Calculated properties

h-BN, B-on-N antisite defect adjacent to a B-on-N antisite defect, at the measured lattice, charge -1, spin 1/2, about Cs symmetry, nucleus: B with 1 N at 1.38 Å and 2 B at 1.56 Å, 1.56 Å from the atom with the most spin / r2SCAN on HSE06 geometries (remark: in a test radical the isotropic part was over 25% off the all-electron value) / isotropic ¹¹B hyperfine coupling a -14.0 MHz / axial ¹¹B hyperfine coupling b (A∥ = a + 2b) 6.47 MHz